Compound; Case; Method; Remark; Quadrupole coupling C_Q of ¹⁷O [MHz]; Field-gradient asymmetry η
a-InGaZnO₄ obtained at a quenching rate of 270 K ps⁻¹; "O atom (neighbours Zn at 1.95 Å (which has 3 O), Zn at 2.07 Å (4 O), In at 2.16 Å (5 O), In at 2.20 Å (5 O); 2.7 Å from the defect) at an O vacancy holding two H (charge 0; as two H on metals; the missing O was bonded to 1 In, 1 Ga and 2 Zn; nearest metals Ga at 1.8 Å, Zn at 2.0 Å, In at 2.2 Å, Zn at 2.3 Å and In at 3.6 Å)"; HSE06 on r2SCAN geometries; "such values missed their lab check; a learned potential made the glass"; 1.52; 0.74